- AuAsAt (space group #2): r²SCAN shifted to the HSE06 gap + spin-orbit coupling calculated excess of the optical onset over the energy gap 0.35 eV, threshold energy for direct absorption of 10 per micrometer 1.39 eV, direct contribution to the absorption coefficient at 589 nm 42 per μm, ideal solar cell efficiency η (thickness L = 0.5 μm, direct absorption) 17.6 %
- CuMgF₆ (space group #148): r²SCAN shifted to the HSE06 gap calculated excess of the optical onset over the energy gap 0.06 eV, threshold energy for direct absorption of 10 per micrometer 2.17 eV, direct contribution to the absorption coefficient at 589 nm 0.21 per μm, ideal solar cell efficiency η (thickness L = 0.5 μm, direct absorption) 21.0 %
- Ac₂BiIrO₈ (space group #2): r²SCAN shifted to the HSE06 gap calculated excess of the optical onset over the energy gap 0.05 eV, threshold energy for direct absorption of 10 per micrometer 2.50 eV, direct contribution to the absorption coefficient at 589 nm 0.00 per μm, ideal solar cell efficiency η (thickness L = 0.5 μm, direct absorption) 15.0 %
- Ca₆AuN₃Br₂ (space group #164): r²SCAN shifted to the HSE06 gap calculated excess of the optical onset over the energy gap 0.14 eV, threshold energy for direct absorption of 10 per micrometer 2.25 eV, direct contribution to the absorption coefficient at 589 nm 2.6 per μm, ideal solar cell efficiency η (thickness L = 0.5 μm, direct absorption) 25.1 %
- Sr3MgRu2O9 (space group P21/c): r²SCAN shifted to the HSE06 gap calculated excess of the optical onset over the energy gap 0.13 eV, threshold energy for direct absorption of 10 per micrometer 2.97 eV, direct contribution to the absorption coefficient at 589 nm 0.00 per μm, ideal solar cell efficiency η (thickness L = 0.5 μm, direct absorption) 8.6 %
- RbLiHgF₆ (space group #149): r²SCAN shifted to the HSE06 gap calculated excess of the optical onset over the energy gap 0.71 eV, threshold energy for direct absorption of 10 per micrometer 3.33 eV, direct contribution to the absorption coefficient at 589 nm 0.00 per μm, ideal solar cell efficiency η (thickness L = 0.5 μm, direct absorption) 2.2 %
- Tl2VCl5F (space group I4mm): r²SCAN+U+rVV10 shifted to the HSE06 gap calculated excess of the optical onset over the energy gap 0.41 eV, threshold energy for direct absorption of 10 per micrometer 2.82 eV, direct contribution to the absorption coefficient at 589 nm 0.00 per μm, ideal solar cell efficiency η (thickness L = 0.5 μm, direct absorption) 12.4 %
- La2ZrSe5 (space group Pnma): r²SCAN+rVV10 shifted to the HSE06 gap calculated excess of the optical onset over the energy gap 0.43 eV, threshold energy for direct absorption of 10 per micrometer 2.50 eV, direct contribution to the absorption coefficient at 589 nm 5.4 per μm, ideal solar cell efficiency η (thickness L = 0.5 μm, direct absorption) 19.7 %
- Nb₃SI₃Cl₄ (space group #156): r²SCAN+rVV10 shifted to the HSE06 gap calculated excess of the optical onset over the energy gap 0.04 eV, threshold energy for direct absorption of 10 per micrometer 1.71 eV, direct contribution to the absorption coefficient at 589 nm 13 per μm, ideal solar cell efficiency η (thickness L = 0.5 μm, direct absorption) 28.6 %
- K₂CdSnBr₆ (space group #146): r²SCAN+rVV10 shifted to the HSE06 gap calculated excess of the optical onset over the energy gap 0.54 eV, threshold energy for direct absorption of 10 per micrometer 3.09 eV, direct contribution to the absorption coefficient at 589 nm 0.00 per μm, ideal solar cell efficiency η (thickness L = 0.5 μm, direct absorption) 3.1 %
- ScPSe3S (space group P-1): r²SCAN+rVV10 shifted to the HSE06 gap calculated excess of the optical onset over the energy gap 0.30 eV, threshold energy for direct absorption of 10 per micrometer 2.98 eV, direct contribution to the absorption coefficient at 589 nm 0.88 per μm, ideal solar cell efficiency η (thickness L = 0.5 μm, direct absorption) 17.0 %
- Na2SmBiSe4 (space group P2/m): r²SCAN+rVV10 shifted to the HSE06 gap (remark: 4f levels left out) calculated excess of the optical onset over the energy gap 0.45 eV, threshold energy for direct absorption of 10 per micrometer 3.11 eV, direct contribution to the absorption coefficient at 589 nm 0.00 per μm, ideal solar cell efficiency η (thickness L = 0.5 μm, direct absorption) 8.9 %